Computed values

We ran r²SCAN on LiYCu₂P₂ (space group P3̄m1, trigonal) and found that its Im ε_inter at ħω = 0.5 eV is 1.3, its Im ε_inter at ħω = 0.75 eV is 6.5, its Im ε_inter at ħω = 1 eV is 10, its Im ε_inter at ħω = 1.25 eV is 15, its Im ε_inter at ħω = 1.5 eV is 16 and its Im ε_inter at ħω = 2 eV is 15.
We ran r²SCAN on Zr4ON (space group C2/c) and found that its Im ε_inter at ħω = 0.5 eV is 57, its Im ε_inter at ħω = 0.75 eV is 36, its Im ε_inter at ħω = 1 eV is 36, its Im ε_inter at ħω = 1.25 eV is 33, its Im ε_inter at ħω = 1.5 eV is 23 and its Im ε_inter at ħω = 2 eV is 18.